compound; space group; theory; result
RbAg₂LuF₆; R3, No. 146; PBE0; calculated band gap 4.82 eV
half-Heusler zirconium nickel tin; F-43m, No. 216; r2SCAN; magnetic moment 0.00 μB/atom
CaNiSn; P2₁/c, No. 14; r2SCAN; "density 5.37 g/cm³; energy above competing phases 18 meV/atom; cohesive energy 3.82 eV/atom; states at Fermi level 0.32 per eV per atom"
Li4MnO3; Imm2; r2SCAN; "largest atomic moment 3.64 μB; magnetisation 0.00 T; lead of parallel spins over the best other order -122 meV per magnetic atom"